DFT results

pristine W(110), reaction SiH3(NSi2H6) → SiH2(NSi2H6)* + H*, simulation cell cross-section 1.13 nm² by r²SCAN+rVV10 → Si-H distance at the transition state (a bond that the reaction breaks) 1.90 Å, lower bound on the transition state's imaginary frequency 291 cm-1, zero-point correction to the transition-state energy (relative to the separated reactants) -0.16 eV
Si0.5Ge0.5(100)-(2×1):H (one H per dimer atom), etch step (*Si)GeH3 → *SiH + GeH2(g) (GeH2 leaving; once the site has reacted with 2 H2), on the Ge atom starting with three Ge–H bonds (1.53, 1.53, 1.54 Å) and one Ge–Si bond (2.39 Å), rupture of the 1.53 and 2.39 Å bonds, 1.22 nm² per cell by r²SCAN+rVV10 (remark: one random arrangement of the alloy; the saddle covers only part of the step) → Si-H distance at the transition state (a bond that the reaction forms) 1.82 Å, Ge-H distance at the transition state (a bond that the reaction breaks) 1.72 Å, Ge-Si distance at the transition state (a bond that the reaction breaks) 2.41 Å, lower bound on the transition state's imaginary frequency 317 cm-1